Simulation summary

Within r2SCAN+U and HSE06, KMn(CO3)F (P-6c2) is found to have a maximum TSM electromechanical coupling k² of 1.8 %, a max. e31,f (clamped film) of 0.23 C m⁻² and a largest piezoelectric energy harvesting (PEH) figure of merit of 0.82 GPa.